Task: estimate the DFT-r2SCAN result for Sc₄AgInGa₂ (R-3m, no. 166).
Answer: NN Sc–Ga separation 2.87 Å, NN Sc–Ag separation 2.91 Å and NN Sc–In separation 2.98 Å

Q: What does r²SCAN+U give for Li₃CrV₄O₈ (C2/m, no. 12)?
A: The CB effective mass me* at 27° from the a* direction is 0.36 m_e, the me* along b is 0.85 m_e and the conduction-band effective mass at 8° from [10−1] is 1.2 m_e.

Q: What does r²SCAN+rVV10 give for CsRbBe2As2 (Cm)?
A: The energy spacing of the two uppermost valence bands is 0.35 eV.

Q: What does DFT-r2SCAN give for NiPdGe (P4/nmm, no. 129)?
A: The calculated bandgap energy is 0.00 eV.

Q: What does r²SCAN+rVV10 give for C₂₈H₂₉ClCuN₃O₄ (P1, no. 1)?
A: The me* is 6.00 m_e.

Task: estimate the DFT-r2SCAN result for NiRh₄Ga₅ (P4/mmm, no. 123).
Answer: Im ε_inter at ħω = 0.5 eV 33, Im ε_inter at ħω = 0.75 eV 37, Im ε_inter at ħω = 1 eV 27, Im ε_inter at ħω = 1.25 eV 22, Im ε_inter at ħω = 1.5 eV 18 and Im ε_inter at ħω = 2 eV 14

Task: estimate the r²SCAN+rVV10 result for C13H14N2O3S (P-1).
Answer: occupation n_2p per N atom 3.6, occupied N 2p band center relative to the valence band maximum -5.89 eV, occupation n_3p per S atom 4.4 and occupied S 3p band center relative to the valence band maximum -1.18 eV

Task: estimate the r²SCAN+rVV10 result for C₄H₁₆B₂N₂ (P-1, no. 2).
Answer: magnitude of e²qQ/h at the N site 2.97 MHz and position of the highest-frequency peak in the nitrogen NQR spectrum 2.69 MHz

Task: estimate the DFT-r2SCAN result for Rb₂U₃ZrO₁₂ (R-3m, no. 166).
Answer: occupation n_4p per Rb atom 6.0, occupied Rb 4p band center relative to the valence band maximum -9.66 eV, occupation n_6d per U atom 1.7, occupied U 6d band center relative to the valence band maximum -3.15 eV, occupation n_5f per U atom 2.4 and occupied U 5f band center relative to the valence band maximum -1.88 eV

Task: estimate the DFT-r2SCAN result for Au₈In₃Ge₂ (C2/m, no. 12).
Answer: occupation n_5d per Au atom 9.6, band center ε_5d − EF of occupied Au states -4.63 eV, occupation n_5s per In atom 1.4, band center ε_5s − EF of occupied In states -5.35 eV, occupation n_5p per In atom 2.0 and band center ε_5p − EF of occupied In states -3.90 eV

Task: estimate the DFT-r2SCAN result for CuAuO₂ (I4₁22, no. 98).
Answer: Re(ε) at 633 nm 4.1 and imaginary part of the dielectric constant at a wavelength of 633 nm 1.8

Task: estimate the DFT-r2SCAN result for Mg3Pt4B3 (I-43d).
Answer: Re(ε) at 633 nm 7.7 and imaginary part of the dielectric constant at a wavelength of 633 nm 31

Task: estimate the r²SCAN+rVV10 result for Rb₂SrZrSe₄ (P2/m, no. 10).
Answer: formation energy -1.75 eV per atom

Q: What does DFT-r2SCAN give for Zr₃Ga₂ (P4/mbm, no. 127)?
A: The shortest Ga–Ga distance is 2.53 Å and the NN Zr–Ga separation is 2.79 Å.

Task: estimate the DFT-r2SCAN result for Ti₅Si₃O (P6₃/mcm, no. 193).
Answer: principal component of the electric field gradient at the silicon site 4.00 ×10²¹ V/m², Si quadrupolar asymmetry parameter ηQ 0.79, principal component of the electric field gradient at the oxygen site -2.06 ×10²¹ V/m², O quadrupolar asymmetry parameter ηQ 0.00, magnitude of e²qQ/h at the O site 1.27 MHz and position of the highest-frequency peak in the oxygen NQR spectrum 0.382 MHz

Task: estimate the DFT-r2SCAN result for ScNi₂P₂ (P4/nmm, no. 129).
Answer: principal component of the electric field gradient at the scandium site 0.52 ×10²¹ V/m², Sc quadrupolar asymmetry parameter ηQ 0.00, magnitude of e²qQ/h at the Sc site 2.74 MHz and position of the highest-frequency peak in the scandium NQR spectrum 0.587 MHz

Q: What does r²SCAN+rVV10 shifted to the HSE06 gap give for AcHBr₂ (P6₃/mmc, no. 194)?
A: The optical absorption edge at 1 μm⁻¹ (direct transitions only) is 5.51 eV, the calculated onset energy in excess of the band gap Eg is 0.20 eV, the optical absorption edge at 10 μm⁻¹ (direct transitions only) is 5.66 eV, the coefficient of direct absorption for 589 nm light is 0.00 per μm and the limiting efficiency of a 0.5-micrometre-thick solar cell based on the direct absorption spectrum is 0.0 %.

Task: estimate the DFT-r2SCAN result for Na₃WO₃F₃ (R3, no. 146).
Answer: NN W–O separation 1.77 Å, NN W–F separation 2.10 Å, NN Na–F separation 2.27 Å and NN Na–O separation 2.33 Å

Q: What does DFT-r2SCAN give for BaMg₂AgGa (I4mm, no. 107)?
A: The electronic DOS at the Fermi energy is 0.69 per eV per atom.

Task: estimate the DFT-r2SCAN result for alpha-ZrF₄.
Answer: bulk modulus K 106 GPa

Task: estimate the DFT-r2SCAN result for SrPdPtGa₂ (P4/nmm, no. 129).
Answer: density of states at the Fermi level with spin-orbit coupling 0.45 per eV per atom

Q: What does r²SCAN+rVV10 give for NaPbCd₂Cl₈ (P2/m, no. 10)?
A: The total spin magnetization with SOC is 0.84 μB per formula unit.

Q: What does r²SCAN+U give for Cs₂Cu₂PuO₆ (C2/m, no. 12)?
A: The NN Cu–O separation is 1.86 Å, the NN Pu–O separation is 2.01 Å and the NN Cs–O separation is 3.09 Å.

Task: estimate the DFT-r2SCAN result for Y₃Pt₄Si₄ (Immm, no. 71).
Answer: avg. Bader charge (Y) 1.82 e, avg. Bader charge (Pt) -1.77 e and avg. Bader charge (Si) 0.40 e